DFT results

| compound | symmetry | theory | calculated band gap [eV] |
|---|---|---|---|
| orthorhombic Ba2SiSe4 | Pnma | r2SCAN+rVV10 | 2.6 |
| Cs2NiTe2 | Cmmm | HSE06 | 1.5 |